DFT results

Formula; Space group; Method; Remark; Magnetic moment [μB per atom]
Ti5Re4Al; P4/mmm; r²SCAN; -; 0.00
ZnGaON; Pca21; HSE06; -; 0.00
La2ZrO5; Pnma; HSE06; -; 0.00
Er4C2O; R-3m; r²SCAN; 4f moments left out; 0.00
sulvanite copper niobium selenide; P-43m; HSE06; -; 0.00
Sr2GaGeP; P21/m; r²SCANh; -; 0.00
Mg3MnO4; I4/mmm; r²SCAN+U; -; 0.00
CuIn2AsTe2; Cc; r²SCAN+rVV10; -; 0.00
Au2V2O7; C2/c; r²SCAN+U; -; 0.00
PbSn3O8; P3221; HSE06; -; 0.00
ordered ZrGe0.5Si1.5; C2221; r²SCAN; -; 0.00
CsRb2BP2; C2/c; r²SCAN+rVV10; -; 0.00